Interstitial O in gallium iodate (Ga(IO3)3) (P63) (host decomposition products as atomic reservoirs) was studied in r2SCAN with HSE06 band edges, where its formation energy at the VBM for charge state +2 equals -1.68 eV and its formation energy at the VBM for charge state +1 equals -0.26 eV.
A substitutional Mn impurity at the Ca site in oldhamite (calcium sulfide) (at the chemical potential limit most favorable to the defect) was studied in r2SCAN with HSE06 band edges, where its formation energy at the VBM for charge state +2 equals -0.23 eV, its formation energy at the VBM for charge state +1 equals -0.09 eV and its formation energy at the VBM for charge state 0 equals 0.50 eV.
A substitutional Ho impurity at the Ge site in germanium disulfide (GeS2) (I-42d) (at the chemical potential limit most favorable to the defect) was studied in r2SCAN with HSE06 band edges, where its formation energy at the VBM for charge state +3 equals 0.31 eV and its formation energy at the VBM for charge state 0 equals 2.72 eV.
Within r2SCAN with HSE06 band edges, a Si vacancy in Ca4SiN4 (P21/c) (at the chemical potential limit most favorable to the defect) is found to have a formation energy at the VBM for charge state 0 of 4.40 eV.
Within r2SCAN with HSE06 band edges, a Nb-on-Al antisite defect in BaAlNbO5 (C2/c) (at the chemical potential limit most favorable to the defect) (remark: further charges may be stable) is found to have a formation energy at the VBM for charge state +2 of -7.19 eV and a formation energy at the VBM for charge state +1 of -3.42 eV.
Within r2SCAN with HSE06 band edges, a substitutional Cl impurity at the O site in cubic spinel zinc indate (at the chemical potential limit most favorable to the defect) (remark: further charges may be stable) is found to have a formation energy at the VBM for charge state 0 of 0.92 eV.
Within r2SCAN with HSE06 band edges, interstitial N in ZnCN2 (I-42d) (in equilibrium with the phases into which the crystal would decompose) is found to have a formation energy at the VBM for charge state +1 of 1.04 eV.
A substitutional Al impurity at the Sn site in SnGeO4 (Cmmm) (at the chemical potential limit most favorable to the defect) was studied in r2SCAN with HSE06 band edges (remark: further charges may be stable), where its formation energy at the VBM for charge state 0 equals 1.39 eV.
Within r2SCAN with HSE06 band edges, Y on Ba's site in Ba2YTaO6 (I4/m) (in the growth that favours it most) (remark: further charges may be stable) is found to have a formation energy at the VBM for charge state +1 of -2.37 eV, a formation energy at the VBM for charge state 0 of 2.28 eV and a formation energy at the VBM for charge state -1 of 7.85 eV.
Within r2SCAN with HSE06 band edges, Pb on Bi's site in Bi4Ti3O12 (Pc) (site 2a at 0.45 0.25 0.74, in the growth that favours it most) is found to have a formation energy at the VBM for charge state +1 of -0.32 eV.
Within r2SCAN with HSE06 band edges, a W-on-Sc antisite defect in Sc6WO12 (R-3) (at the chemical potential limit most favorable to the defect) is found to have a formation energy at the VBM for charge state +3 of -9.40 eV, a formation energy at the VBM for charge state +2 of -5.92 eV, a formation energy at the VBM for charge state +1 of -2.30 eV, a formation energy at the VBM for charge state 0 of 1.89 eV, a formation energy at the VBM for charge state -2 of 10.38 eV and a formation energy at the VBM for charge state -3 of 14.95 eV.
An interstitial Al atom in cubic scandia (at the chemical potential limit most favorable to the defect) was studied in r2SCAN with HSE06 band edges, where its formation energy at the VBM for charge state +1 equals 0.61 eV.